| Compound | Space group | Theory | Remark | Result |
|---|---|---|---|---|
| monoclinic Ag2Sb3S6 | C2/m | DFT (r2SCAN) | - | formation energy -0.20 eV/atom |
| tetragonal RhRuTaO6 | P42nm | hybrid DFT (HSE06) | - | computed least direct gap 1.86 eV |
| monoclinic C8H10Cl2N6Zn | C2/c | r2SCAN+rVV10 | - | formation energy -0.25 eV/atom |
| NiVSbO6 | P-31c | r2SCAN+U | - | bulk over shear modulus 2.12; longitudinal sound speed 6.66 km/s; transverse sound speed 3.58 km/s; mean sound speed 4.00 km/s; Debye temperature 541 K; minimum lattice thermal conductivity 1.6 W/(m K) |
| Y2Se3 | Fddd | r2SCAN+rVV10 | - | bulk modulus 46 GPa |
| monoclinic C5H5CuN6O | P21/c | r2SCAN+rVV10 | - | shear modulus 7.2 GPa; Young's modulus 19.6 GPa; Poisson ratio 0.37; density 2.11 g/cm³; hydrostatic bulk modulus 17.8 GPa; universal anisotropy index 9.2 |
| monoclinic Ba2Ag7Ga2 | C2/m | DFT (r2SCAN) | - | resistivity times mean free path along worst axis 29.1 ×10⁻¹⁶ Ω m² |
| tetragonal Ba2CeTa2N6 | I4/mmm | DFT (r2SCAN) | - | energy above hull 0.0 meV/atom; cohesive energy 6.28 eV/atom; density 8.17 g/cm³; formation energy with spin-orbit coupling -1.484 eV/atom |
| rhombohedral CsK4CuSb2 | R-3m | r2SCAN+rVV10 | - | electron density of states mass 0.23 m_e; effective density of conduction states at 300 K 2.8e+18 per cm³; distance to the next conduction band 0.89 eV; hole mass 1.2 m_e; hole density of states mass 3.1 m_e; effective density of valence states at 300 K 1.4e+20 per cm³ |
| tetragonal ordered Mg3In0.8Al0.2 | P4/mmm | DFT (r2SCAN) | - | reflectance (450 nm) 83 %; reflectance (550 nm) 81 %; reflectance (633 nm) 84 %; reflectance (650 nm) 84 % |
| orthorhombic MnRu3Al2 | Cmmm | DFT (r2SCAN) | - | bulk modulus 216 GPa |
| monoclinic In3NpBr7 | Cm | r2SCAN+rVV10 | - | volume 33.9 Å³/atom |
| AsN4S4F5 | P21/m | DFT (r2SCAN) | - | r2SCAN gap without the coupling 1.62 eV |
| tetragonal HfTaFe2 | P4/mmm | DFT (r2SCAN) | - | mean Bader charge (Hf) 1.31 e; mean Bader charge (Ta) 0.71 e; mean Bader charge (Fe) -1.01 e |
| orthorhombic Sr3AsN | Pnma | r2SCAN+rVV10 | - | nearest neighbours (Sr–N) 2.58 Å; nearest neighbours (Sr–As) 3.17 Å |
| triclinic K2Cu3FeF12 | P1 | r2SCAN+U | - | electrons per atom (filled shells, F 2p) 5.7; band centre from the valence band top (filled shells, F 2p) -2.98 eV |
| tetragonal Cu4Au4Ge | I4/mmm | DFT (r2SCAN) | - | interband ε2 (3 eV) 7.8; interband ε2 (5 eV) 5.1 |
| monoclinic Sr6AlIr2O12 | C2/m | DFT (r2SCAN) | - | elastic constant (C46) 0.0 GPa |
| monoclinic Bi3SnS6 | P21/m | r2SCAN+rVV10 | elastically unstable | density 6.05 g/cm³ |
| ScIrF6 | R-3 | r2SCAN shifted to the HSE06 gap | - | refractive index at long wavelengths 1.63; electronic permittivity 2.65; refractive index at 589 nm 1.65; birefringence at long wavelengths 0.022; birefringence at 589 nm 0.025; Abbe number 45 |
| orthorhombic RbLaMnS3 | Cmcm | hybrid DFT (HSE06) | - | computed least direct gap 3.09 eV |
| orthorhombic Ni2Pt3Ge | Cmmm | DFT (r2SCAN) | - | nearest neighbours (Ni–Pt) 2.54 Å; nearest neighbours (Pt–Ge) 2.57 Å; nearest neighbours (Ni–Ge) 2.58 Å |
| orthorhombic Fe3Co3Ge2 | Pmmm | DFT (r2SCAN) | - | permittivity at 633 nm (ε1) -1.3; permittivity at 633 nm (ε2) 25 |
| rhombohedral Ba4NiO6 | R-3c | r2SCAN+U | - | electron mass (in the ab plane) 5.2 m_e; electron mass (along c) 4.9 m_e |
| rhombohedral Au4InGa2 | R-3m | DFT (r2SCAN) | - | formation energy -0.14 eV/atom |
| triclinic Ag5HgCl12 | P-1 | r2SCAN+rVV10 | - | energy above hull 18 meV/atom; cohesive energy 2.40 eV/atom; density 4.41 g/cm³; formation energy with spin-orbit coupling -0.601 eV/atom |
| Y2TaNbGe2 | P-4m2 | DFT (r2SCAN) | - | elastic constant (C11) 165 GPa; elastic constant (C12) 123 GPa; elastic constant (C13) 56.6 GPa; elastic constant (C33) 188 GPa; elastic constant (C44) 70.0 GPa; elastic constant (C66) 113 GPa |
| triclinic NiAu2(CN)8·8H2O | P-1 | r2SCAN+rVV10 | - | field gradient Vzz (Ni) 0.73 ×10²¹ V/m²; field gradient's asymmetry (Ni) 0.58; quadrupole coupling size (Ni) 2.86 MHz; highest NQR line (Ni) 1.51 MHz |
| trigonal Ba3ZnRu2O9 | P-3m1 | DFT (r2SCAN) | - | net magnetic moment 0.00 μB/atom |
| cubic Cs4KPb3F12 | Im-3m | DFT (r2SCAN) | - | formation energy -2.69 eV/atom |
| orthorhombic CaTa2N4 | Cmcm | DFT (r2SCAN) | - | mean Bader charge (Ca) 1.49 e; mean Bader charge (Ta) 2.60 e; mean Bader charge (N) -1.67 e |
| Sc4Co2Ir | R-3m | DFT (r2SCAN) | - | computed band gap 0.00 eV |